potassium metaphosphate (space group #62); DFT-r2SCAN; theoretical electronic band gap: 5.69 eV
Al24WB7N32 (space group P1); DFT-HSE06; theoretical electronic band gap: 1.48 eV